Computed values

K2SbCl5 (space group P21/c) was studied in r2SCAN+rVV10, where its K 3p orbital occupancy per atom equals 6.0, its occupied K 3p band centre relative to the VBM equals -11.79 eV, its Sb 5s orbital occupancy per atom equals 1.9, its occupied Sb 5s band centre relative to the VBM equals -6.98 eV, its Sb 5p orbital occupancy per atom equals 2.0 and its Cl 3p orbital occupancy per atom equals 5.6. Within DFT (r2SCAN), AuNaSe2 (space group P21/c) is found to have an electric field gradient Vzz at Na of 0.80 ×10²¹ V/m², a Na quadrupolar asymmetry parameter ηQ of 0.97, a magnitude of CQ(Na) of 2.00 MHz and a highest zero-field quadrupole resonance frequency of the Na nuclei of 1.15 MHz. Within r2SCAN+rVV10, K3As2Te4 (space group C2/c) is found to have a K 3p orbital occupancy per atom of 6.0, a centroid of the occupied K 3p PDOS (EF = 0) of -14.09 eV, an As 4s orbital occupancy per atom of 1.8, a centroid of the occupied As 4s PDOS (EF = 0) of -11.25 eV, an As 4p orbital occupancy per atom of 3.2 and a centroid of the occupied As 4p PDOS (EF = 0) of -4.07 eV. AlZrAu2 (space group Fm-3m) was studied in DFT (r2SCAN), where its shear elastic modulus equals 20.2 GPa, its E-modulus equals 58.1 GPa, its transverse contraction ratio equals 0.44, its theoretical density equals 11.8 g cm⁻³, its bulk modulus B equals 151 GPa and its elastic anisotropy (universal index) equals 3.1. Ba3HoPu2O9 (space group P-3m1) was studied in DFT (r2SCAN), where its total magnetic moment without the 4f contribution equals 0.00 μB per formula unit. Within hybrid DFT (HSE06), AlS (space group P63/mmc) is found to have a calculated minimum direct band gap of 3.17 eV and a calculated electronic band gap Eg with SOC included of 2.14 eV. Ga2RuLa2 (space group C2/m) was studied in DFT (r2SCAN), where its free-carrier plasma frequency equals 1.94 eV, its root mean square (RMS) electron velocity on the Fermi surface equals 2.73 ×10⁵ m/s, its ρλ equals 38.6 ×10⁻¹⁶ Ω m², its min. plasma freq. equals 1.79 eV, its maximum plasma frequency equals 2.15 eV and its ρ × λ (best axis) equals 34.9 ×10⁻¹⁶ Ω m². Within hybrid DFT (HSE06), Ag2ErDyO4 (space group P-3m1) (remark: 4f levels left out) is found to have a calculated band-gap energy of 3.73 eV. Within DFT (r2SCAN), SbP5 (space group P21/m) is found to have an atomic volume of 21.6 Å³/atom. Within r2SCAN+U+rVV10 shifted to the HSE06 gap, Fe2BaKBr8 (space group P1) is found to have a calculated optical absorption onset relative to Eg of 0.91 eV, an energy at which direct absorption first reaches 10 per micrometre of 3.24 eV, a coefficient of direct absorption for 589 nm light of 0.00 per μm and an ideal solar cell efficiency η (thickness L = 0.5 μm, direct absorption) of 6.2 %. Pd2MnTe3 (space group C2/m) was studied in DFT (r2SCAN), where its largest sphere-integrated spin magnetisation equals 4.01 Bohr magnetons. Within DFT (r2SCAN), PdIrLaGe2 (space group P4/nmm) is found to have an atomic volume of 19.2 Å³/atom. Within DFT (r2SCAN), Al7AgSr2 (space group P-4m2) is found to have an Ag 4d orbital occupancy per atom of 9.8, a centroid of the occupied Ag 4d PDOS (EF = 0) of -5.36 eV, an Al 3p orbital occupancy per atom of 2.4 and a centroid of the occupied Al 3p PDOS (EF = 0) of -2.81 eV. GaPd6W (space group P4/mmm) was studied in DFT (r2SCAN), where its ρλ along the worst axis equals 32.1 ×10⁻¹⁶ Ω m² and its current spin polarization equals 30 %. Within r2SCAN+rVV10, BiNd2 (space group I4/mmm) is found to have an average Bader charge of Nd of 0.91 e and an average Bader charge of Bi of -1.81 e. Within DFT (r2SCAN), Ru2Ca2BP2 (space group C2/m) is found to have an interband contribution to ε2 at 3 eV of 9.5 and an interband contribution to ε2 at 5 eV of 7.2.